wurtzite BeO (P63mc), Ge on Be's site, charge +2; PBEsol (partly with r²SCAN force constants) + T-matrix (remark: not checked against measurements; the defect's scattering is probably a little low; a charged defect's resonance can depend on the cell's size); f_res,min from the phonon scattering phase shifts, sharp or broad resonance: 5.0 THz